Simulation summary

ferroelectric orthorhombic hafnia, complex formed by yttrium replacing hafnium and an interstitial hydrogen atom (Y_Hf–H_i), charge -1, spin 1/2, about C1 symmetry, nucleus: O with 1 H at 1.53 Å, 2 Hf at 2.07 to 2.14 Å and 1 Y at 2.19 Å, 1.53 Å from the atom with the most spin by r2SCAN on HSE06 geometries (remark: this charge is never the stable one; the electron may be partly the host's own; in a test radical the isotropic part was over 25% off the all-electron value) => ¹⁷O Fermi contact term -138 MHz, anisotropic part b of the ¹⁷O hyperfine interaction (A∥ = a_iso + 2b) -43.6 MHz
monoclinic zirconium dioxide (space group P21/c), ruthenium replacing zirconium (Ru_Zr), charge +2, spin 1, about C1 symmetry, nucleus: O with 1 Ru at 2.01 Å and 3 Zr at 2.21 to 2.34 Å, 2.01 Å from the atom with the most spin by PBEsol on HSE06 geometries (remark: the ground state is unsure) => ¹⁷O Fermi contact term -1.78 MHz, anisotropic part b of the ¹⁷O hyperfine interaction (A∥ = a_iso + 2b) 3.77 MHz, ¹⁷O CQ -5.79 MHz, site spin magnetisation (Voronoi-cell integration) 0.071 electrons
alpha-aluminum oxide (space group R-3c), complex formed by fluorine replacing oxygen and hafnium replacing aluminum (F_O–Hf_Al), charge -1, spin 1/2, about C1 symmetry, nucleus: O with 4 Al at 1.87 to 2.01 Å, 3.32 Å from the atom with the most spin by r2SCAN on HSE06 geometries (remark: in a test radical the isotropic part was over 25% off the all-electron value) => ¹⁷O Fermi contact term -49.7 MHz, anisotropic part b of the ¹⁷O hyperfine interaction (A∥ = a_iso + 2b) -6.61 MHz
ordered Hf0.5Zr0.5O2 (space group Pc), yttrium replacing hafnium (Y_Hf), polar orthorhombic phase, Hf and Zr in alternate (001) planes, charge 0, spin 1/2, about C1 symmetry, nucleus: O with 2 Hf at 2.13 to 2.21 Å, 1 Zr at 2.29 Å and 1 O at 2.36 Å, with the most spin by HSE06 hybrid DFT (remark: a lower, rearranged state exists; the defect's images may have set the spin's place) => ¹⁷O Fermi contact term -53.5 MHz, anisotropic part b of the ¹⁷O hyperfine interaction (A∥ = a_iso + 2b) -97.0 MHz, ¹⁷O CQ -9.88 MHz, EFG asymmetry parameter η 0.05, site spin magnetisation (Voronoi-cell integration) 0.618 electrons, atomic s spin population ρs (PAW sphere) 0.011 electrons